MACE-MPA-0 (machine-learned potential) run on LaPtPO (P4/nmm) (remark: doubtful: it relaxed to a cell whose proportions differ from the given one's by over 8%) finished: formation energy = -2.00 eV per atom
r2SCAN run on SnZrPb2O6 (Pm) finished: formation energy = -2.23 eV per atom
HSE12 run on C6H3F3 (C2/c), 1.5 GPa finished: theoretical smallest direct gap = 5.888 eV, hole mass (harmonic mean over directions) = 2.972 m_e
r2SCAN run on V3CrP4 (Pm), (001) plane strained biaxially by +2%, remaining dimensions unchanged finished: mean distance to the nearest neighbour = 2.333 Å, shortest distance from P to its first shell of neighbours = 2.308 Å, longest distance from P to its first shell of neighbours = 2.917 Å
MACE-MPA-0 (machine-learned potential) run on Al4IrNiLu2 (Amm2), under biaxial strain of +3% in the (010) plane finished: volume = 18.1 Å³ per atom
PBEsol run on PbPtSr (P63/mmc) (remark: doubtful: it relaxed to a cell whose proportions differ from the given one's by over 8%) finished: formation energy = -0.58 eV per atom
r2SCAN run on Au2GaSn2 (Cmc21) finished: volume = 24.1 Å³ per atom
LDA run on FeBe5 (F-43m), +3% strain applied along the [001] axis finished: volume = 8.0 Å³ per atom
PBEsol run on SnIr3Y3 (Cmcm) finished: theoretical band gap = 0.00 eV
HSEsol run on Hf2C (P-3m1) finished: density of states within about 0.2 eV of the Fermi level = 0.473 states/eV per atom, mean Fermi velocity = 4.314 10⁵ m/s
rMS-RPBEl run on Li3PSe4 (Pmn21), -2.4% biaxial strain in the (010) plane (remark: doubtful) finished: hole mass (harmonic mean over directions) = 1.456 m_e
PBEsol run on Al2Bi3Lu3N (Fmm2), with the lattice vectors of Lu3Sc3Al2N finished: density of states within about 0.2 eV of the Fermi level = 0.474 states/eV per atom